Computed values

Compound	System	Method	Remark	Ionization potential (IP) [eV]
SnSiF8	sheet	PBE	-	10.61
InGe2SbS5	sheet	PBE	doubtful	5.53
SnSb2Te4	sheet, +1.5% in-plane biaxial strain	r²SCAN	-	5.14
BiAsSeTe2	sheet, cell parameters taken from BiSbSeTe2	PBEsol	-	5.21
GeBiInSe4	sheet	PBEsol	-	5.60
Bi4SeTe5	sheet	PBEsol+D3	doubtful	5.67
SiV2MoO10	sheet, in-plane uniaxial ε = +3%, ⊥ shortest lattice translation, other dimensions kept constant	PBEsol	-	8.23
Hf4Se3S5	sheet	PBEsol	-	5.84
Bi2Te3	sheet	PBE+D3(BJ)	-	5.39
ordered In0.375Ga0.625Se	sheet, -2% in-plane biaxial strain	LDA	doubtful	6.00
Ti4N4Cl3Br	sheet	HSE06	doubtful	7.08
WSe2	sheet	PBE0@PBE	-	5.64
GeSb2S4	sheet, -1% biaxial strain in its plane	optB88-vdW	doubtful	5.14
Hf2TiSe6	sheet, uniaxial strain of +1% in the sheet plane, transverse to the shortest primitive vector	PBE	-	5.21
As2Sb2S3Te3	sheet	PBEsol	-	4.80
SnZnSe2	sheet	SCAN	doubtful	5.59
As2SeTe2	sheet, on the lattice of Sb2SeTe2	BLYP	-	5.04
ordered In0.5Ga0.5Se	sheet	LDA	doubtful	6.14
ordered Hf0.8Ti0.2Se2	sheet, +2% in-plane biaxial strain	PBEsol	-	5.53
PtSe2	sheet, -0.5% uniaxial strain in its plane, at right angles to a shortest lattice vector	r²SCAN	-	5.92
AgBP2S6	sheet, +1.5% in-plane biaxial strain	PBE	-	5.81
ZrSn3S7Se	sheet	HSE03	-	7.02
ordered InSe0.5S0.5	sheet, +1% in-plane biaxial strain	optB88-vdW	doubtful	6.15
SnO2	sheet, -1% uniaxial strain in its plane, at right angles to a shortest lattice vector	vdW-DF2	-	8.66
WTe2	sheet	PBEsol	-	4.71
GeSb2Se2Te2	sheet, uniaxial strain of +2% in the sheet plane, transverse to the shortest primitive vector	rVV10	doubtful	4.57
InGaS2	sheet, on the lattice of InGaSe2	LDA	-	6.27
Sb	sheet	HSE06@PBE	-	5.12
LiBiCl4	sheet, -0.75% in-plane biaxial strain	HSE06@PBE	-	8.20
Bi2Se3	sheet	PBE	-	5.66
SrBi2Te4	sheet	HSE06@PBE	-	5.84
BiSbS3	sheet	PBEsol	doubtful	6.22